Simulation summary

| Compound | Space group | Case | Functional | Remark | Best power factor with electrons, as a mean over directions, by a model fitted to full matrix elements [μW/(cm K²)] |
|---|---|---|---|---|---|
| mercury beryllium selenide (HgBeSe$_2$) | I$\bar{4}$2d, No. 122 | carriers: electrons | a model fitted to full electron-phonon transport (PBEsol, on bands fitted to HSE06's) | - | 5.6 |
| AgCdZnAlTe$_4$ | I$\bar{4}$, No. 82 | carriers: electrons | a model fitted to full electron-phonon transport (PBEsol, on bands fitted to HSE06's) | - | 8.7 |
| α-GaO(OH) | Pnma, No. 62 | carriers: electrons | a model fitted to full electron-phonon transport (PBEsol, on bands fitted to HSE06's) | - | 4.2 |
| thorium arsenide (Th$_3$As$_4$) | I$\bar{4}$3d, No. 220 | carriers: electrons | a model fitted to full electron-phonon transport (PBEsol, on bands fitted to HSE06's, with spin-orbit coupling) | - | 29 |
| rock salt CaPo | - | carriers: electrons | a model fitted to full electron-phonon transport (PBEsol, on bands fitted to HSE06's, with spin-orbit coupling) | - | 14 |
| TiO$_2$-II | Pbcn, No. 60 | carriers: both | a model fitted to full electron-phonon transport (PBEsol, on bands fitted to HSE06's) | - | 18 |
| MgZnGeO$_4$ | Imma, No. 74 | carriers: electrons | a model fitted to full electron-phonon transport (PBEsol, on bands fitted to HSE06's) | - | 4.1 |
| Na2PdH4 | I4/mmm | carriers: electrons | a model fitted to full electron-phonon transport (PBEsol, on bands fitted to HSE06's, with spin-orbit coupling) | - | 4.9 |
| KHoS2 | R-3m | carriers: electrons | a model fitted to full electron-phonon transport (PBEsol, on bands fitted to HSE06's) | - | 9.5 |
| Ag$_2$BeGeSe$_4$ | I$\bar{4}$, No. 82 | carriers: electrons | a model fitted to full electron-phonon transport (PBEsol, on bands fitted to HSE06's) | - | 9.0 |
| Mg$_3$TeO$_6$ | R3, No. 146 | carriers: electrons | a model fitted to full electron-phonon transport (PBEsol, on bands fitted to HSE06's) | - | 4.0 |
| monoclinic Ga$_2$O$_3$ | - | carriers: electrons | a model fitted to full electron-phonon transport (PBEsol, on bands fitted to HSE06's) | not converged | 4.4 |